Calculated properties

Within r²SCAN, vacancy-assisted diffusion of substitutional Cl on F sites in fluorite calcium fluoride (path: the lowest for long-range travel, charge +1) (remark: not checked against measurements) is found to have a migration barrier E_m of 0.50 eV, a migration volume (positive if pressure raises the barrier) of 3.9 Å^3, a dE_m/dε for in-plane biaxial strain, (001) plane (ε > 0 in tension, min. over orientations) of -52 meV/%, a highest slope of migration energy vs. tensile biaxial strain in the (001) plane among hop orientations of 1 meV/%, a lowest (signed) strain coefficient of the migration energy among orientations, under uniaxial tension along [110] of -61 meV/% and a maximum strain derivative of the migration barrier over orientations, uniaxial stress along [110] (tensile strain positive) of 33 meV/%. near-interface regular In–O bond, a-HfO2 on a-InGaZn4O7 (0.7 Å into the amorphous InGaZn4O7 from interface 2, total charge 0, reaction: among the atoms of In-O + H2O, a step that breaks Zn-O, O-Hf, Hf-O, Hf-O and O-H and forms In-O, Zn-O, Hf-O and O-H) was studied in r²SCAN (remark: one path at one site in one model; a more direct path may be much lower; not checked against measurements), where its E_TS − E(site⁰) − E(H2O, gas) equals 0.04 eV. Within optB88-vdW//rev-vdW-DF2, a (310)-oriented surface of AlCu [C2/m, no. 12] (outer planes as cut: Cu/Al/Cu/Al at depths of 0.0/0.2/0.6/0.9 Å, axes: 12.1 × 4.1 × 6.9 Å) (remark: not checked against measurements) is found to have a surface formation energy (at mid-range chemical potentials) of 1.6 J/m². Within LAK, a Mo vacancy in a stack of amorphous Al2O3 between Mo(110) electrodes (4.4 Å inside the electrode from interface 1, at a site bonded to 14 Mo, 8.9×10¹³ per cm²) (remark: one site in one model; not checked against measurements) is found to have a formation energy at the electrode's Fermi level (against bcc Mo) of 3.05 eV. The reaction O-Hf(NEtMe)3* + HCOOH → O-Hf(NEtMe)2(O2CH)* + HNEtMe (co-reactant's ligand exchange; following O-H* + Hf(NEtMe)4 → O-Hf(NEtMe)3* + HNEtMe; the grafted Hf is bonded to one O and one OH of the surface) on α-cristobalite SiO2(101) with 4.9 single silanols per nm² (1.63 nm² cell) was studied in r2SCAN+rVV10 (remark: not checked against measurements; other bonds change too), where its reaction energy from separated reactants to separated products equals -1.92 eV and its reaction energy to the adsorbed product state, referenced to the separated reactants, before desorption equals -1.73 eV. adsorbed SiH2F on Si-terminated NiSi2(111) was studied in r2SCAN+rVV10//rev-vdW-DF2 (remark: the same calculation in rev-vdW-DF2 missed its lab check), where its formation energy relative to HF(g), SiH4(g) and H2(g) equals -1.89 eV. Within DD-RSH-CAM, the Mn_Ga defect in wurtzite gallium nitride (remark: a charge may not be stable; this method missed its lab check) is found to have a maximum stable charge state of 2 e. Within HSE06 on r2SCAN geometries, a Ga atom (bonded to 4 O; 2.47 Å from the defect) at an O vacancy holding two H (charge +2; as one H on metal and a hydroxyl; the missing O was bonded to 2 In and 1 Ga; nearest metals Ga at 1.9 Å, In at 2.1 Å, In at 2.2 Å, Ga at 3.2 Å and Ga at 3.2 Å) in amorphous indium gallium zinc oxide with an atomic ratio of In:Ga:Zn = 1:3:2 (remark: such values missed their lab check; a learned potential made the glass) is found to have a ⁷¹Ga quadrupole coupling C_Q (eQV_zz/h) of 18.0 MHz. Within BEEF-vdW on rev-vdW-DF2 geometries, an ordered monolayer of the thiol C4H10S (R-SH → RS* + ½ H2, R = butyl) on clean Ru(0001) (3.97 molecules per nm², 1 per cell) (remark: not checked against measurements) is found to have an energy change per molecule on reaction of the gas with the uncoated surface (negative if energy is released) of -1.92 eV and a work function of the bare surface of 5.23 eV. Within r2SCAN+rVV10 on rescaled r2SCAN geometries, the C_i defect in Ni3Si (trinickel silicide) [Pm-3m, no. 221] (under 1 bar each of CH4 and H2, if no compound forms) (remark: not checked against measurements) is found to have a common logarithm of the equilibrium C-to-host atom ratio in solid solution at 100 °C of -28.5, a common logarithm of the equilibrium C-to-host atom ratio in solid solution at 400 °C of -13.8 and a common logarithm of the equilibrium C-to-host atom ratio in solid solution at 800 °C of -6.8. Within CCSD(T)//ωB97X-D3(BJ), dissociative electron attachment to gas-phase Se(CF3)Cl yielding Se(CF3)⁻ + Cl (remark: not checked against measurements) is found to have a reaction threshold energy from thermochemistry at 0 K of -0.40 eV. Within r2SCAN+rVV10, W(NtBu)2(NMe2)2 adsorbed on amorphous Si3N4 with 4.3 NH2 and 4.3 NH per nm² (coverage 0.43 per nm², intact) (remark: partly dissociated, with a bond stretched by over 18%; one small patch, and a learned potential made the glass; the surface is metastable, as it has a lower form; a bond of the surface opens) is found to have an adsorbate charge state from Bader charge analysis (net charge, electron gain negative) of -0.09 e and a vacuum-level change caused by the adsorbate of -0.30 eV. Interstitial B (B_i) diffusion in HfZrO4 (HZO) [Pc, no. 7] (an ordered alloy, path: the lowest for long-range travel along one line, charge +3) was studied in r²SCAN (remark: not checked against measurements), where its migration barrier E_m equals 0.81 eV. Within r²SCAN, cleavage through a sheet of interstitial H in the (111) plane of Al (aluminum) [Fm-3m, no. 225] (4.84 H per nm² or 1 per 3 primitive cells of the plane, neutral cell, cut between atomic planes 2.30 Å apart) is found to have a relaxed ΔW_sep per H atom (bulk-to-surface E_seg, negative if embrittling) of -0.60 eV and a relative shift of the relaxed separation work from the pure-crystal value of -24.7 %. Within GGA-PBEsol, Co migration by the interstitial mechanism in InGaZnO4 [P2/m] (with its cations ordered, path: the lowest for long-range travel along one line, charge +2) (remark: a rival form or path lies close; the supercell may bias an open shell's anisotropy; not checked against measurements) is found to have a slope of migration energy vs. tensile biaxial strain in the (001) plane of -87 meV/% and a slope of the hopping barrier versus tensile strain for uniaxial loading along [100] of -46 meV/%. Mo(CO)6 adsorbed on bare Mo(110) (coverage 0.89 per nm², intact) was studied in r2SCAN+rVV10 (remark: partly dissociated, with a bond stretched by over 18%), where its min d(Mo–Mo) (adsorbate–substrate) equals 2.69 Å, its shortest C_ads–Mo_surf bond distance equals 2.02 Å, its shortest O_ads–Mo_surf bond distance equals 2.12 Å, its largest Δd(Mo-C) on adsorption equals 0.456 Å and its largest Δd(C-O) on adsorption equals 0.216 Å. the gas-phase reaction of Al(CH3)3 with HN(CH3)2 to form Al(N(CH3)2)(CH3)2 by proton transfer and CH4 elimination was studied in ωB97X-D3(BJ), where its entropy of activation at 298 K and 1 bar (singlet pathway, from separated reactants) equals -174.0 J/(mol K) and its ΔZPVE from the separated reactants to the singlet TS equals -4.4 kJ mol⁻¹. Within rev-vdW-DF2, the reaction CH3C(C)O* → CH3CC* + O* on Si-terminated MnP-type RhSi(011) (axes b < a < c) (remark: not checked against measurements) is found to have a reaction energy with each species adsorbed separately of 0.67 eV. Within r2SCAN-D4//ωB97X-D3(BJ), the gas-phase dissociative electron attachment e⁻ + BMeEt → BMe + C2H5⁻ (remark: not checked against measurements) is found to have a reaction threshold energy from thermochemistry at 0 K of 3.68 eV. An ordered monolayer of the phosphonic acid C11H25O3P (R-PO(OH)2 → RPO3H* + H*, R = undecyl, H* on a surface anion) on bare monoclinic WO3(001) (3.69 molecules per nm², 2 per cell) was studied in optB88-vdW on rev-vdW-DF2 geometries (remark: this kind of calculation missed its lab check; such changes were mostly too negative; protons moved, so the layer isn't quite the equation's product), where its work function change upon coating (vacuum level shift, no band bending) equals -1.77 eV. An O atom (bonded to 2 Ga and 1 Zn; 2.77 Å from the defect) at interstitial H (charge -1; as H on metal; nearest metals Zn at 1.6 Å, Zn at 1.9 Å, Zn at 2.6 Å, Ga at 2.8 Å and Zn at 3.2 Å) in amorphous In-Ga-Zn oxide (In:Ga:Zn = 1:1:2) was studied in LAK on r2SCAN geometries (remark: such values missed their lab check; a learned potential made the glass; usually not the lowest form at this charge), where its ¹⁷O NMR quadrupolar coupling parameter C_Q equals -4.15 MHz. Within PBEsol on r2SCAN geometries, vacancy-mediated migration of Al in Ti5Si3 (pentatitanium trisilicide) [P6_3/mcm, no. 193] (on Ti's site, paired with a vacancy of Ti) (remark: the same calculation in r2SCAN missed its lab check) is found to have an activation energy of diffusion at a fixed vacancy concentration of 2.40 eV. polar orthorhombic (Pca21) HfO2 with Y on 12.5% of the cation sites and Nb on 12.5% of the cation sites (stress-free, one quasi-random Hf24Y4Nb4O64 cell) was studied in r²SCAN (remark: not checked against measurements), where its K_VRH equals 191 GPa and its polycrystalline shear modulus in the Hill approximation equals 105 GPa. the reaction C5H6* → C5H5* + H* on the Al-terminated RuAl(100) surface was studied in optB88-vdW//rev-vdW-DF2 (remark: the same calculation in rev-vdW-DF2 missed its lab check), where its activation energy (E_a) relative to the adsorbed reactant state equals 0.78 eV and its E_TS relative to the gas-phase reactant equals -0.79 eV. Within HSE06 on r2SCAN+rVV10 geometries, zb-GaN:Zn,Si with Zn on 25% and Si on 25% of cation sites (stress-free, one quasi-random Ga24Zn12Si12N48 cell) (remark: not checked against measurements) is found to have an energy above the wurtzite phase of 5.1 meV per formula unit. the gas-phase ion-pair formation e⁻ + CaMe → Ca⁺ + CH3⁻ + e⁻ was studied in r2SCAN-D4//ωB97X-D3(BJ) (remark: not checked against measurements), where its reaction threshold energy from thermochemistry at 0 K equals 7.64 eV. S_Se defect in a free-standing InSe monolayer was studied in dielectric-dependent range-separated hybrid r2SCAN (remark: the defect holds the carrier little better than the perfect sheet does; such values missed their lab check), where its (2+/+) double donor level above the valence band equals -0.33 eV, its (2+/+) double donor level below the conduction band equals 3.51 eV, its vacuum-aligned ε(+2/+1) equals -7.28 eV, its (+/0) donor level above the valence band equals 0.20 eV, its (+/0) donor level below the conduction band equals 2.98 eV and its vacuum-aligned ε(+1/0) equals -6.74 eV. GaF3 adsorbed on the hydroxylated α-Al2O3 (0001) surface (15.3 bridging OH nm⁻²) (coverage 0.73 per nm², intact) was studied in r2SCAN+rVV10, where its substrate deformation energy E_def,sub equals 0.59 eV, its E(adsorbate in adsorbed geometry) − E(relaxed free adsorbate) equals 0.61 eV, its interaction energy between the distorted adsorbate and distorted surface equals -3.89 eV, its change in nonlocal dispersion energy on adsorption equals -0.27 eV, its ΔZPE_ads equals 0.04 eV and its harmonic wavenumber of the highest-frequency adsorbate mode equals 657 cm⁻¹. An O atom (bonded to 3 Ga at 1.85 to 1.94 Å) in amorphous In-Ga oxide (In:Ga = 1:5) (defect-free, quenched sample 1) was studied in LAK on r2SCAN geometries (remark: such values missed their lab check; a learned potential made the glass), where its ¹⁷O NMR quadrupolar coupling parameter C_Q equals 4.39 MHz. Within DD-PBE0, the nitrogen-on-oxygen substitutional defect in amorphous indium-gallium-zinc oxide (In:Ga:Zn molar ratio of 1:2:1) (at an O site originally bonded to Ga at 1.85 Å, Ga at 1.86 Å, In at 2.22 Å, Fermi level at the conduction band minimum, against ½N2 and ½O2) (remark: a learned potential made the glass; not checked against measurements, and a related check on crystals missed; one site in one model; includes a lasting rearrangement of the glass) is found to have an E_form, charge state +1 of 6.19 eV and an E_form, charge state -1 of 3.31 eV. Within ωB97M-V//ωB97X-D3(BJ), the gas-phase dissociation SiF3(OPh)⁻ → SiF2(OPh)⁻ + F (remark: not checked against measurements; the ion is at best metastable) is found to have an E_diss at 0 K of 4.11 eV. The reaction Si-CH3 + H2S → Si-SH + CH4 of one molecule with one Si-CH3 bond in organosilicate glass (SiCOH) with two methyl groups to three Si (modelled as Si27C18O45H54) (at one 1.84 Å bond picked as typical, with the attacked Si bonded to 3 O and 1 C, and the leaving C to 3 H and 1 Si at angles of 111°, 111° and 111° to the bond) was studied in transition-state theory on r2SCAN+rVV10 (remark: not checked against measurements; the glass is a bond-switching model; no tunnelling or back reaction), where its log10 of the pre-exponential factor in s⁻¹ at 25 °C, including the zero-point contribution equals 13.5, its log10(k/s⁻¹) at 400 °C, with the molecule already next to the bond equals -4.8, its log₁₀ of the pseudo-first-order rate constant per bond in s⁻¹, in equilibrium with gas at 1 bar and 400 °C equals -11.9, its log10 of the pre-exponential factor in s⁻¹ at 400 °C, including the zero-point contribution equals 12.8, its log10(k/s⁻¹) at 900 °C, with the molecule already next to the bond equals 2.5 and its log₁₀ of the pseudo-first-order rate constant per bond in s⁻¹, in equilibrium with gas at 1 bar and 900 °C equals -4.4.